With DFT-PBE, we obtain for a film with its surfaces parallel to the (111) planes of Ir₃Zr (about 9 Å thick, with Cd for the outermost Ir) an electron work function of 4.15 eV. With DFT-PBE, we obtain for the (0001) surface of Pb3Sn (P63/mmc) (11.3 Å film) a DOS near EF (about ±0.2 eV) of 0.545 states/eV per atom. With DFT-PBE, we obtain for the (100) face of Cd₃SSeTe (Imm2) (6.6 Å film) an E_vac − E_VBM of 5.37 eV. With DFT (LDA), we obtain for a two-dimensional structure of InAgI₄ (P2/m) (2 layers) a calculated band gap of 0.47 eV.